Relaxed structures from a DFT study of these cases:
- an S vacancy with added F near the interface of h-BN on monolayer MoS2
- an S vacancy near the interface of h-BN on monolayer MoS2

They can include metastable forms and reference structures, such as a clean host or a free molecule. Learned potentials proposed many of the starting structures, and made any amorphous part.

A periodic cell (B126FMo26N126S52, charge -1), relaxed in r2SCAN+rVV10:
331
Lattice="11.4384 0 0 0 19.8119 0 0 0 16.3476" pbc="T T T"
S 10.256 0.512 1.478
S 7.183 1.274 1.48
S 4.094 2.05 1.486
S 1.02 2.803 1.494
S 9.378 3.558 1.482
S 6.297 4.324 1.502
S 3.223 5.086 1.509
S 0.157 5.848 1.492
S 8.486 6.616 1.492
S 5.414 7.37 1.512
S 2.346 8.131 1.511
S 10.701 8.894 1.506
S 7.613 9.658 1.51
S 4.537 10.415 1.514
S 1.462 11.175 1.511
S 9.818 11.939 1.511
S 6.737 12.699 1.512
S 3.659 13.456 1.509
S 0.578 14.215 1.505
S 8.936 14.981 1.508
S 5.862 15.74 1.505
S 2.78 16.498 1.495
S 11.132 17.255 1.485
S 8.06 18.03 1.496
S 4.984 18.782 1.481
S 1.911 19.564 1.478
Mo 8.5 0.003 3.042
Mo 5.411 0.761 3.02
Mo 2.339 1.528 3.043
Mo 10.698 2.288 3.043
Mo 7.621 3.049 3.046
Mo 9.822 5.345 3.026
Mo 3.221 18.286 3.039
Mo 0.147 19.044 3.017
Mo 4.542 3.812 3.058
Mo 1.461 4.572 3.057
Mo 6.738 6.096 3.061
Mo 3.659 6.859 3.069
Mo 0.583 7.621 3.059
Mo 8.937 8.385 3.059
Mo 5.857 9.145 3.069
Mo 2.78 9.907 3.069
Mo 11.139 10.669 3.066
Mo 8.057 11.432 3.068
Mo 4.978 12.192 3.068
Mo 1.899 12.953 3.065
Mo 10.258 13.716 3.064
Mo 7.178 14.477 3.065
Mo 4.099 15.237 3.059
Mo 1.018 15.999 3.051
Mo 9.377 16.765 3.054
Mo 6.301 17.526 3.052
S 10.285 0.485 4.572
S 7.146 1.261 4.574
S 4.103 2.025 4.6
S 1.015 2.788 4.61
S 9.39 3.589 4.576
S 6.307 4.31 4.617
S 3.219 5.074 4.62
S 0.134 5.837 4.607
S 8.506 6.597 4.607
S 5.42 7.362 4.624
S 2.337 8.126 4.623
S 10.699 8.887 4.617
S 7.62 9.651 4.622
S 4.537 10.415 4.625
S 1.46 11.178 4.623
S 9.82 11.941 4.622
S 6.738 12.703 4.624
S 3.658 13.464 4.62
S 0.58 14.229 4.617
S 8.94 14.993 4.618
S 5.859 15.753 4.616
S 2.777 16.516 4.605
S 11.141 17.283 4.599
S 8.061 18.045 4.611
S 4.979 18.805 4.596
S 1.895 19.557 4.591
F 8.941 1.784 6.344
B 8.943 1.794 7.825
N 3.766 7.931 7.95
B 4.038 9.343 7.936
B 1.585 9.813 7.943
N 2.947 10.287 7.912
B 5.672 11.229 7.942
B 3.22 11.702 7.905
B 0.769 12.172 7.93
N 4.582 12.173 7.91
N 2.131 12.646 7.908
B 7.306 13.115 7.946
N 11.119 13.115 7.936
B 4.854 13.59 7.931
N 8.668 13.585 7.945
B 2.404 14.063 7.938
N 6.216 14.059 7.942
B 11.392 14.533 7.949
N 2.953 3.686 8.02
B 3.223 5.099 7.993
B 0.771 5.568 8.026
N 4.583 5.574 7.998
N 2.133 6.045 7.979
N 11.119 6.514 8.038
B 4.857 6.985 7.987
B 2.404 7.456 7.961
N 6.217 7.46 8.023
B 11.389 7.925 8.015
N 1.313 8.401 7.971
B 6.49 8.871 8.008
N 10.301 8.872 8.037
N 7.851 9.343 8.038
N 5.4 9.815 7.958
B 10.573 10.284 7.997
N 0.496 10.758 7.954
B 8.123 10.755 8.001
N 9.484 11.228 7.994
N 7.034 11.7 7.963
B 9.757 12.643 7.955
N 3.766 14.533 7.951
N 1.316 15.005 7.964
B 8.94 15.003 7.958
B 6.489 15.476 7.977
N 10.303 15.473 7.965
B 4.038 15.95 8.001
N 7.851 15.942 7.984
B 1.588 16.424 8.01
N 5.399 16.417 8.016
N 2.95 16.891 8.036
B 10.575 16.892 8.019
N 0.5 17.363 8.034
B 8.124 17.361 8.049
B 4.867 0.385 8.077
B 2.41 0.856 8.079
N 6.222 0.853 8.099
N 3.772 1.325 8.067
B 11.39 1.337 8.133
N 1.326 1.798 8.101
B 6.503 2.277 8.129
B 4.043 2.741 8.052
B 1.591 3.212 8.062
N 5.397 3.217 8.083
B 10.58 3.67 8.124
B 8.118 4.144 8.132
N 0.506 4.16 8.075
B 5.674 4.628 8.058
N 9.487 4.626 8.093
N 7.031 5.106 8.095
B 9.756 6.032 8.066
B 7.306 6.512 8.065
N 8.669 6.986 8.073
B 8.94 8.396 8.053
B 5.675 17.835 8.061
N 9.487 17.824 8.072
B 3.224 18.31 8.062
N 7.033 18.297 8.094
B 0.767 18.785 8.065
N 4.585 18.777 8.076
N 2.135 19.25 8.075
B 9.747 19.253 8.127
B 7.323 19.72 8.136
N 11.121 19.722 8.095
N 8.667 0.357 8.197
N 10.326 2.276 8.189
N 7.837 2.755 8.189
B 1.318 8.403 11.248
N 6.492 8.876 11.248
B 10.305 8.876 11.246
N 4.041 9.348 11.241
B 7.854 9.347 11.244
N 1.591 9.82 11.237
B 5.403 9.819 11.239
B 2.952 10.291 11.234
N 10.578 10.292 11.237
B 0.501 10.763 11.233
N 8.127 10.763 11.237
N 5.676 11.235 11.234
B 9.489 11.235 11.235
N 3.225 11.706 11.231
B 7.037 11.707 11.234
N 0.773 12.178 11.232
B 4.586 12.178 11.232
B 2.135 12.65 11.231
N 9.761 12.65 11.236
N 7.31 13.122 11.238
B 11.122 13.122 11.236
N 4.859 13.593 11.236
B 8.672 13.594 11.241
N 2.407 14.065 11.236
B 6.221 14.066 11.241
B 3.769 14.537 11.238
N 11.395 14.537 11.244
B 1.318 15.009 11.243
N 4.041 15.951 11.249
N 4.857 0.385 11.298
B 8.671 0.387 11.308
N 2.406 0.856 11.296
B 6.22 0.857 11.308
B 3.768 1.328 11.295
N 11.394 1.328 11.319
B 1.315 1.799 11.302
N 8.943 1.8 11.336
N 6.491 2.272 11.321
B 10.302 2.271 11.31
N 4.04 2.743 11.302
B 7.855 2.742 11.311
N 1.589 3.215 11.304
B 5.403 3.213 11.304
B 2.95 3.685 11.294
N 10.577 3.687 11.318
B 0.498 4.157 11.299
N 8.126 4.159 11.317
N 5.675 4.63 11.3
B 9.487 4.629 11.304
N 3.224 5.102 11.285
B 7.038 5.1 11.295
N 0.773 5.574 11.286
B 4.586 5.572 11.28
B 2.134 6.044 11.273
N 9.76 6.046 11.287
N 7.309 6.518 11.28
B 11.121 6.516 11.274
N 4.858 6.989 11.265
B 8.671 6.988 11.271
N 2.407 7.461 11.257
B 6.22 7.459 11.262
B 3.769 7.931 11.252
N 11.395 7.933 11.256
N 8.944 8.405 11.254
N 8.944 15.008 11.255
N 6.493 15.48 11.255
B 10.305 15.482 11.257
B 7.854 15.954 11.264
N 1.59 16.423 11.255
B 5.403 16.425 11.259
B 2.952 16.896 11.255
N 10.577 16.895 11.277
B 0.5 17.368 11.271
N 8.126 17.366 11.289
N 5.675 17.838 11.28
B 9.488 17.841 11.291
N 3.224 18.309 11.271
B 7.037 18.312 11.292
N 0.773 18.781 11.289
B 4.585 18.782 11.279
B 2.134 19.254 11.281
N 9.76 19.253 11.315
N 7.308 19.725 11.317
B 11.12 19.726 11.303
B 8.943 8.404 14.439
N 10.304 8.876 14.443
N 7.853 9.347 14.443
N 2.952 16.896 14.447
B 3.224 18.311 14.443
B 4.857 0.385 14.493
B 2.406 0.856 14.491
N 6.218 0.857 14.54
N 3.768 1.328 14.499
N 1.318 1.8 14.534
B 4.04 2.743 14.543
N 9.488 4.633 14.543
N 7.037 5.104 14.536
B 0.772 5.575 14.539
B 9.76 6.047 14.493
B 7.31 6.518 14.491
N 11.121 6.519 14.494
B 4.859 6.989 14.534
N 8.671 6.99 14.454
B 2.406 7.461 14.541
N 6.22 7.461 14.492
N 3.769 7.933 14.543
B 11.393 7.933 14.48
N 1.316 8.405 14.515
B 6.492 8.875 14.479
B 4.041 9.347 14.54
B 1.588 9.819 14.528
N 5.403 9.819 14.516
B 10.575 10.291 14.472
N 0.498 10.763 14.512
B 8.125 10.762 14.47
B 5.675 11.234 14.526
N 9.486 11.234 14.474
N 7.036 11.705 14.505
B 0.771 12.178 14.534
B 9.759 12.649 14.515
B 7.308 13.121 14.528
N 11.121 13.121 14.531
B 4.857 13.594 14.538
N 8.67 13.592 14.534
B 2.407 14.066 14.529
N 6.219 14.065 14.537
N 3.768 14.538 14.518
B 11.394 14.537 14.531
N 1.318 15.009 14.512
B 8.943 15.009 14.547
B 6.491 15.482 14.526
N 10.305 15.48 14.542
B 4.04 15.954 14.481
N 7.853 15.952 14.546
B 1.59 16.425 14.479
N 5.402 16.425 14.489
B 10.578 16.896 14.53
N 0.501 17.367 14.489
B 8.125 17.368 14.546
B 5.674 17.84 14.486
N 7.035 18.311 14.529
B 0.773 18.782 14.488
N 4.585 18.783 14.453
N 2.134 19.254 14.452
N 11.123 19.725 14.537
N 8.67 0.385 14.586
B 11.394 1.328 14.553
B 8.943 1.801 14.59
B 6.491 2.272 14.566
N 10.305 2.272 14.589
N 7.853 2.745 14.59
B 1.589 3.215 14.555
N 5.402 3.216 14.564
N 2.951 3.687 14.561
B 10.577 3.688 14.566
N 0.5 4.16 14.562
B 8.126 4.16 14.556
B 5.676 4.631 14.556
B 3.224 5.103 14.564
N 4.586 5.575 14.558
N 2.134 6.047 14.554
N 2.95 10.291 14.555
B 3.223 11.707 14.558
N 4.586 12.178 14.554
N 2.134 12.65 14.554
N 9.488 17.838 14.554
B 9.76 19.254 14.56
B 7.308 19.726 14.552

A periodic cell (B126FMo26N126S52, charge -1), relaxed in r2SCAN+rVV10:
331
Lattice="11.4384 0 0 0 19.8119 0 0 0 16.3476" pbc="T T T"
S 1.87 0.283 1.499
S 10.227 1.038 1.487
S 7.146 1.804 1.506
S 4.072 2.566 1.513
S 1.006 3.328 1.496
S 9.336 4.096 1.496
S 6.263 4.849 1.516
S 3.195 5.611 1.515
S 0.113 6.374 1.51
S 8.463 7.138 1.514
S 5.387 7.895 1.517
S 2.312 8.655 1.515
S 10.668 9.419 1.515
S 7.587 10.18 1.516
S 4.509 10.936 1.513
S 1.427 11.695 1.509
S 9.785 12.462 1.512
S 6.711 13.22 1.509
S 3.629 13.978 1.499
S 0.543 14.735 1.49
S 8.909 15.51 1.501
S 5.833 16.262 1.485
S 2.76 17.044 1.483
S 11.105 17.805 1.484
S 8.033 18.567 1.485
S 4.943 19.343 1.49
Mo 10.672 2.825 3.031
Mo 4.071 15.766 3.043
Mo 0.996 16.524 3.023
Mo 9.349 17.295 3.047
Mo 6.26 18.053 3.024
Mo 3.188 18.82 3.048
Mo 0.109 19.58 3.048
Mo 8.47 0.529 3.051
Mo 5.391 1.292 3.063
Mo 2.311 2.052 3.062
Mo 7.588 3.576 3.065
Mo 4.509 4.339 3.073
Mo 1.433 5.101 3.063
Mo 9.787 5.865 3.062
Mo 6.707 6.626 3.073
Mo 3.629 7.387 3.073
Mo 0.551 8.149 3.069
Mo 8.907 8.912 3.071
Mo 5.827 9.672 3.072
Mo 2.749 10.433 3.069
Mo 11.107 11.196 3.068
Mo 8.028 11.958 3.069
Mo 4.949 12.717 3.063
Mo 1.868 13.479 3.055
Mo 10.227 14.245 3.059
Mo 7.151 15.006 3.057
S 1.864 0.269 4.615
S 10.239 1.07 4.581
S 7.156 1.791 4.622
S 4.069 2.554 4.624
S 0.983 3.317 4.611
S 9.356 4.077 4.611
S 6.269 4.843 4.628
S 3.187 5.606 4.627
S 0.11 6.367 4.62
S 8.469 7.131 4.626
S 5.387 7.896 4.629
S 2.309 8.658 4.627
S 10.67 9.421 4.626
S 7.588 10.183 4.627
S 4.507 10.944 4.624
S 1.429 11.709 4.621
S 9.789 12.473 4.622
S 6.708 13.233 4.62
S 3.627 13.996 4.61
S 0.551 14.763 4.604
S 8.91 15.525 4.616
S 5.828 16.285 4.601
S 2.745 17.037 4.596
S 11.133 17.777 4.578
S 7.995 18.553 4.579
S 4.952 19.317 4.605
F 9.781 19.079 6.35
B 9.773 19.09 7.831
B 4.866 6.826 7.941
B 2.413 7.297 7.945
N 3.775 7.77 7.915
B 6.5 8.712 7.947
B 4.048 9.185 7.909
B 1.596 9.656 7.931
N 5.41 9.656 7.914
N 2.959 10.129 7.911
N 0.508 10.599 7.939
B 5.682 11.073 7.935
N 9.495 11.069 7.948
B 3.231 11.546 7.942
N 7.044 11.542 7.945
N 3.781 1.169 8.025
B 4.051 2.582 7.997
B 1.599 3.051 8.031
N 5.411 3.058 8.003
N 2.961 3.528 7.983
N 0.509 3.998 8.042
B 5.684 4.469 7.992
B 3.232 4.94 7.964
N 7.045 4.943 8.028
B 0.779 5.408 8.018
N 4.594 5.414 7.954
N 2.141 5.884 7.973
B 7.318 6.354 8.013
N 11.129 6.355 8.039
N 8.679 6.826 8.043
N 6.228 7.298 7.963
B 11.4 7.767 7.998
N 1.323 8.241 7.955
B 8.95 8.239 8.004
N 10.312 8.712 7.996
N 7.861 9.183 7.968
B 10.584 10.126 7.958
B 8.133 10.599 7.95
B 0.781 12.016 7.953
N 4.593 12.016 7.955
N 2.143 12.488 7.968
B 9.768 12.487 7.962
B 7.317 12.959 7.981
N 11.131 12.956 7.97
B 4.866 13.433 8.004
N 8.678 13.426 7.987
B 2.415 13.907 8.015
N 6.227 13.9 8.019
N 3.778 14.375 8.041
B 11.403 14.375 8.025
N 1.327 14.846 8.041
B 4.871 0.225 8.056
B 2.419 0.695 8.069
N 6.225 0.7 8.086
B 11.408 1.153 8.132
N 1.334 1.643 8.082
B 8.946 1.627 8.135
B 6.502 2.111 8.062
N 10.315 2.109 8.098
N 7.859 2.589 8.099
B 10.584 3.515 8.071
B 8.134 3.995 8.069
N 9.496 4.469 8.077
B 9.768 5.879 8.056
B 8.952 14.845 8.053
B 6.502 15.318 8.064
N 10.315 15.308 8.078
B 4.051 15.794 8.068
N 7.86 15.78 8.097
B 1.594 16.269 8.073
N 5.413 16.261 8.079
N 2.962 16.733 8.082
B 10.575 16.736 8.133
N 0.51 17.205 8.103
B 8.15 17.203 8.139
B 5.695 17.68 8.08
N 7.05 18.148 8.101
B 3.238 18.151 8.085
B 0.779 18.633 8.143
N 4.6 18.62 8.071
N 2.154 19.093 8.109
B 7.331 19.573 8.13
N 8.665 0.238 8.19
N 9.495 17.652 8.201
N 11.154 19.571 8.2
B 11.131 6.359 11.25
N 4.867 6.832 11.243
B 8.68 6.831 11.247
N 2.416 7.303 11.24
B 6.229 7.303 11.241
B 3.778 7.775 11.237
N 11.404 7.776 11.24
B 1.327 8.247 11.237
N 8.953 8.247 11.24
N 6.501 8.719 11.236
B 10.314 8.719 11.238
N 4.051 9.19 11.234
B 7.864 9.191 11.237
N 1.6 9.662 11.235
B 5.412 9.662 11.234
B 2.961 10.134 11.234
N 10.587 10.134 11.239
B 0.51 10.606 11.239
N 8.136 10.605 11.241
N 5.685 11.077 11.239
B 9.497 11.078 11.245
N 3.233 11.548 11.239
B 7.046 11.55 11.244
N 0.782 12.02 11.248
B 4.595 12.021 11.242
B 2.144 12.493 11.247
N 4.866 0.227 11.307
B 8.681 0.225 11.316
N 2.415 0.699 11.31
B 6.229 0.697 11.309
B 3.777 1.169 11.299
N 11.403 1.171 11.324
B 1.325 1.641 11.305
N 8.952 1.643 11.322
N 6.5 2.114 11.304
B 10.313 2.113 11.309
N 4.05 2.586 11.289
B 7.864 2.584 11.3
N 1.599 3.058 11.291
B 5.412 3.056 11.284
B 2.96 3.528 11.278
N 10.586 3.53 11.292
B 0.509 4 11.278
N 8.135 4.002 11.284
N 5.684 4.473 11.269
B 9.497 4.472 11.275
N 3.233 4.945 11.261
B 7.046 4.943 11.265
N 0.782 5.417 11.26
B 4.595 5.415 11.255
B 2.144 5.887 11.251
N 9.77 5.889 11.257
N 7.318 6.36 11.251
N 9.769 12.492 11.259
N 7.318 12.964 11.259
B 11.131 12.965 11.261
N 4.867 13.435 11.253
B 8.68 13.437 11.268
N 2.416 13.907 11.26
B 6.229 13.909 11.263
B 3.778 14.38 11.26
N 11.403 14.378 11.281
B 1.326 14.852 11.276
N 8.952 14.85 11.294
N 6.501 15.322 11.284
B 10.314 15.325 11.296
N 4.05 15.793 11.276
B 7.863 15.796 11.297
N 1.599 16.265 11.294
B 5.411 16.266 11.284
B 2.959 16.738 11.287
N 10.586 16.737 11.321
B 0.508 17.21 11.309
N 8.134 17.209 11.322
N 5.683 17.68 11.303
B 9.497 17.683 11.314
N 3.232 18.152 11.301
B 7.046 18.153 11.313
N 0.781 18.623 11.325
B 4.594 18.623 11.3
B 2.141 19.095 11.308
N 9.768 19.096 11.342
N 7.317 19.567 11.326
B 11.128 19.566 11.316
B 9.767 5.888 14.442
N 11.128 6.361 14.449
N 8.678 6.832 14.444
B 4.048 15.796 14.447
B 4.865 0.227 14.549
N 10.313 2.117 14.548
N 7.862 2.588 14.539
B 1.596 3.059 14.545
B 10.584 3.531 14.498
N 0.507 4.003 14.501
B 8.135 4.002 14.493
B 5.684 4.474 14.535
N 9.496 4.474 14.458
B 3.231 4.946 14.545
N 7.045 4.945 14.493
B 0.779 5.417 14.487
N 4.593 5.417 14.546
N 2.141 5.889 14.521
B 7.317 6.359 14.48
B 4.866 6.832 14.542
B 2.413 7.304 14.533
N 6.228 7.303 14.516
B 11.4 7.775 14.478
N 1.323 8.247 14.517
B 8.95 8.246 14.473
B 6.5 8.718 14.527
N 10.311 8.718 14.478
N 7.861 9.19 14.507
B 1.596 9.662 14.539
B 10.584 10.133 14.519
N 0.507 10.605 14.536
B 8.133 10.605 14.531
B 5.682 11.079 14.541
N 9.495 11.077 14.538
N 7.044 11.55 14.54
B 3.231 11.551 14.532
B 0.781 12.022 14.534
N 4.593 12.022 14.521
N 2.143 12.494 14.515
B 7.316 12.966 14.531
N 11.13 12.964 14.545
B 4.865 13.438 14.485
B 2.415 13.909 14.482
N 6.227 13.909 14.495
N 3.776 14.38 14.451
B 11.403 14.38 14.533
N 1.326 14.851 14.491
B 6.498 15.325 14.493
N 7.86 15.795 14.537
B 1.598 16.267 14.491
N 5.409 16.267 14.46
N 2.959 16.738 14.456
N 0.509 17.209 14.54
B 5.682 17.682 14.5
B 3.231 18.153 14.495
N 7.043 18.153 14.548
N 4.592 18.624 14.505
N 2.142 19.096 14.538
N 8.678 0.229 14.596
B 2.414 0.699 14.56
N 6.227 0.7 14.569
N 3.776 1.171 14.566
B 11.402 1.172 14.57
N 1.325 1.644 14.567
B 8.951 1.644 14.561
B 6.5 2.115 14.56
B 4.048 2.587 14.568
N 5.411 3.059 14.561
N 2.959 3.531 14.559
N 3.775 7.775 14.559
B 4.048 9.191 14.56
N 5.41 9.662 14.556
N 2.958 10.135 14.558
B 9.767 12.493 14.551
N 8.678 13.437 14.552
B 8.95 14.852 14.552
N 10.313 15.323 14.558
B 10.585 16.738 14.564
B 8.133 17.21 14.559
N 9.495 17.681 14.592
B 0.781 18.624 14.556
B 9.768 19.097 14.595
B 7.316 19.568 14.572
N 11.13 19.568 14.593

A periodic cell (B126FMo26N126S52, charge -1), relaxed in r2SCAN+rVV10:
331
Lattice="11.4384 0 0 0 19.8119 0 0 0 16.3476" pbc="T T T"
S 1.845 0.331 1.495
S 10.203 1.086 1.484
S 7.121 1.852 1.504
S 4.047 2.614 1.511
S 0.981 3.376 1.494
S 9.311 4.144 1.495
S 6.238 4.897 1.514
S 3.17 5.659 1.512
S 0.087 6.422 1.508
S 8.438 7.186 1.51
S 5.362 7.942 1.513
S 2.287 8.702 1.511
S 10.642 9.466 1.51
S 7.562 10.227 1.511
S 4.484 10.983 1.507
S 1.402 11.742 1.503
S 9.76 12.509 1.506
S 6.687 13.268 1.503
S 3.604 14.027 1.493
S 0.518 14.783 1.482
S 8.885 15.559 1.494
S 5.809 16.311 1.479
S 2.736 17.093 1.476
S 11.081 17.853 1.477
S 8.008 18.615 1.48
S 4.918 19.391 1.486
Mo 8.445 0.577 3.047
Mo 10.646 2.872 3.03
Mo 1.843 13.527 3.048
Mo 4.046 15.815 3.037
Mo 0.972 16.572 3.015
Mo 9.325 17.343 3.041
Mo 6.236 18.101 3.019
Mo 3.164 18.868 3.044
Mo 0.084 19.627 3.043
Mo 5.366 1.34 3.06
Mo 2.286 2.1 3.059
Mo 7.563 3.625 3.063
Mo 4.484 4.387 3.07
Mo 1.407 5.149 3.061
Mo 9.762 5.913 3.06
Mo 6.681 6.674 3.07
Mo 3.604 7.435 3.069
Mo 0.526 8.197 3.066
Mo 8.882 8.96 3.067
Mo 5.802 9.72 3.067
Mo 2.724 10.481 3.064
Mo 11.082 11.244 3.063
Mo 8.003 12.005 3.064
Mo 4.924 12.766 3.057
Mo 10.202 14.293 3.052
Mo 7.126 15.054 3.05
S 1.839 0.315 4.611
S 10.213 1.114 4.579
S 7.131 1.838 4.619
S 4.044 2.602 4.622
S 0.958 3.365 4.609
S 9.33 4.125 4.609
S 6.244 4.891 4.625
S 3.162 5.655 4.624
S 0.085 6.416 4.618
S 8.444 7.18 4.622
S 5.362 7.944 4.625
S 2.284 8.707 4.622
S 10.645 9.47 4.621
S 7.563 10.231 4.622
S 4.482 10.993 4.619
S 1.404 11.758 4.615
S 9.764 12.521 4.616
S 6.684 13.282 4.614
S 3.602 14.044 4.603
S 0.527 14.811 4.597
S 8.886 15.573 4.609
S 5.803 16.332 4.595
S 2.72 17.084 4.59
S 11.111 17.822 4.571
S 7.971 18.599 4.574
S 4.927 19.364 4.601
F 9.767 19.099 6.345
B 9.772 19.082 7.826
N 4.595 5.401 7.95
B 4.867 6.814 7.934
B 2.414 7.284 7.942
N 3.777 7.757 7.91
B 6.501 8.7 7.937
B 4.049 9.172 7.905
B 1.598 9.643 7.928
N 5.412 9.644 7.908
N 2.96 10.116 7.91
N 0.51 10.586 7.934
B 8.135 10.586 7.942
B 5.684 11.06 7.933
N 9.497 11.056 7.94
B 3.233 11.533 7.941
N 7.045 11.529 7.942
B 0.783 12.004 7.949
N 3.782 1.157 8.021
B 4.052 2.57 7.996
B 1.6 3.039 8.032
N 5.413 3.045 8.002
N 2.962 3.516 7.983
N 0.51 3.985 8.045
B 5.686 4.456 7.989
B 3.233 4.927 7.963
N 7.046 4.931 8.024
B 0.78 5.395 8.019
N 2.142 5.871 7.973
B 7.319 6.341 8.005
N 11.13 6.342 8.038
N 8.68 6.814 8.034
N 6.229 7.286 7.953
B 11.402 7.754 7.994
N 1.325 8.228 7.952
B 8.952 8.226 7.994
N 10.313 8.699 7.987
N 7.863 9.17 7.957
B 10.586 10.114 7.95
N 4.595 12.003 7.956
N 2.145 12.476 7.966
B 9.77 12.474 7.955
B 7.318 12.947 7.978
N 11.133 12.943 7.963
B 4.867 13.421 8.004
N 8.68 13.413 7.982
B 2.417 13.894 8.011
N 6.228 13.887 8.018
N 3.78 14.362 8.038
B 11.404 14.363 8.015
N 1.329 14.833 8.031
B 8.954 14.833 8.044
B 4.872 0.212 8.053
B 2.42 0.683 8.063
N 6.226 0.688 8.087
B 11.409 1.141 8.131
N 1.335 1.631 8.081
B 8.947 1.615 8.144
B 6.503 2.099 8.064
N 10.316 2.097 8.104
N 7.86 2.577 8.105
B 10.585 3.502 8.075
B 8.136 3.983 8.07
N 9.498 4.457 8.079
B 9.769 5.867 8.054
B 6.504 15.306 8.06
N 10.316 15.296 8.064
B 4.053 15.781 8.061
N 7.862 15.768 8.088
N 5.414 16.248 8.074
B 1.596 16.256 8.06
N 2.964 16.72 8.072
B 10.577 16.724 8.116
N 0.512 17.193 8.088
B 8.152 17.191 8.128
B 5.697 17.668 8.074
B 3.239 18.138 8.075
N 7.052 18.136 8.097
B 0.78 18.62 8.132
N 4.601 18.608 8.064
N 2.155 19.081 8.099
B 7.332 19.56 8.134
N 8.666 0.226 8.202
N 9.496 17.641 8.181
N 11.156 19.558 8.193
B 2.147 5.869 11.249
N 7.321 6.342 11.249
B 11.134 6.342 11.247
N 4.87 6.814 11.241
B 8.684 6.813 11.245
N 2.42 7.286 11.237
B 6.232 7.285 11.239
B 3.781 7.757 11.234
N 11.407 7.758 11.237
B 1.33 8.229 11.233
N 8.956 8.229 11.237
N 6.505 8.701 11.233
B 10.318 8.701 11.234
N 4.054 9.172 11.23
B 7.867 9.173 11.233
N 1.603 9.644 11.231
B 5.416 9.644 11.23
B 2.964 10.116 11.229
N 10.59 10.116 11.235
B 0.513 10.588 11.234
N 8.139 10.588 11.236
N 5.688 11.059 11.233
B 9.501 11.06 11.239
N 3.237 11.531 11.233
B 7.05 11.532 11.238
N 0.785 12.003 11.242
B 4.598 12.003 11.235
B 2.147 12.475 11.24
N 4.871 13.417 11.246
N 4.869 0.209 11.305
B 8.684 0.208 11.313
N 2.418 0.681 11.307
B 6.232 0.679 11.307
B 3.78 1.151 11.297
N 11.406 1.153 11.321
B 1.328 1.623 11.302
N 8.955 1.625 11.32
N 6.504 2.096 11.303
B 10.316 2.095 11.306
N 4.053 2.568 11.288
B 7.867 2.566 11.299
N 1.602 3.04 11.288
B 5.415 3.038 11.283
B 2.963 3.51 11.275
N 10.59 3.512 11.29
B 0.512 3.982 11.276
N 8.138 3.984 11.283
N 5.687 4.455 11.268
B 9.5 4.454 11.273
N 3.236 4.927 11.259
B 7.05 4.925 11.264
N 0.785 5.399 11.257
B 4.598 5.397 11.253
N 9.773 5.871 11.255
N 9.773 12.474 11.252
N 7.322 12.946 11.252
B 11.134 12.948 11.254
B 8.683 13.42 11.261
N 2.419 13.889 11.253
B 6.232 13.891 11.255
B 3.781 14.362 11.253
N 11.406 14.361 11.273
B 1.329 14.834 11.268
N 8.955 14.832 11.285
N 6.504 15.304 11.277
B 10.317 15.307 11.287
N 4.053 15.775 11.269
B 7.866 15.778 11.288
N 1.602 16.247 11.287
B 5.415 16.249 11.278
B 2.963 16.72 11.281
N 10.589 16.719 11.313
B 0.511 17.192 11.303
N 8.137 17.191 11.315
N 5.686 17.663 11.298
B 9.5 17.665 11.308
N 3.235 18.134 11.297
B 7.049 18.135 11.308
N 0.785 18.605 11.32
B 4.597 18.606 11.296
B 2.145 19.077 11.304
N 9.772 19.078 11.337
N 7.32 19.549 11.324
B 11.131 19.549 11.311
B 9.772 5.867 14.44
N 11.133 6.34 14.444
N 8.682 6.811 14.447
N 3.781 14.36 14.44
B 4.053 15.775 14.441
B 4.87 0.207 14.549
N 10.317 2.096 14.537
N 7.867 2.568 14.533
B 1.601 3.039 14.537
B 10.589 3.51 14.488
N 0.512 3.983 14.49
B 8.139 3.981 14.489
B 5.688 4.453 14.535
N 9.5 4.454 14.452
B 3.235 4.925 14.541
N 7.05 4.925 14.494
B 0.783 5.397 14.479
N 4.598 5.397 14.546
N 2.145 5.869 14.515
B 7.322 6.339 14.484
B 4.87 6.811 14.543
B 2.417 7.283 14.529
N 6.232 7.283 14.521
B 11.405 7.754 14.475
N 1.328 8.227 14.513
B 8.954 8.225 14.476
B 6.504 8.698 14.529
N 10.316 8.698 14.479
N 7.866 9.169 14.51
B 1.601 9.642 14.533
N 2.963 10.114 14.55
B 10.588 10.113 14.518
N 0.512 10.585 14.531
B 8.137 10.585 14.529
B 5.686 11.058 14.533
N 9.499 11.056 14.536
B 3.236 11.53 14.521
N 7.048 11.529 14.532
B 0.785 12.001 14.527
N 4.598 12.002 14.508
N 2.147 12.473 14.504
B 9.772 12.473 14.544
B 7.32 12.946 14.519
N 11.134 12.944 14.539
B 4.87 13.418 14.471
N 8.682 13.416 14.541
B 2.42 13.889 14.473
N 6.231 13.889 14.48
B 11.407 14.36 14.528
N 1.33 14.831 14.487
B 8.954 14.832 14.543
B 6.503 15.304 14.482
N 7.864 15.775 14.526
B 1.603 16.246 14.491
N 5.414 16.247 14.452
N 2.963 16.717 14.456
N 0.513 17.188 14.542
B 5.686 17.661 14.496
B 3.236 18.132 14.497
N 7.047 18.133 14.543
N 4.597 18.604 14.506
N 2.147 19.075 14.541
N 8.682 0.209 14.589
B 2.418 0.679 14.559
N 6.231 0.679 14.567
N 3.78 1.151 14.566
B 11.406 1.152 14.564
N 1.329 1.624 14.561
B 8.956 1.624 14.553
B 6.505 2.095 14.556
B 4.053 2.566 14.566
N 5.415 3.039 14.559
N 2.963 3.511 14.553
N 3.78 7.755 14.557
B 4.052 9.171 14.556
N 5.415 9.642 14.553
N 10.317 15.302 14.553
B 10.589 16.718 14.562
B 8.137 17.19 14.552
N 9.499 17.661 14.588
B 0.785 18.604 14.558
B 9.772 19.076 14.59
B 7.321 19.548 14.567
N 11.135 19.548 14.59
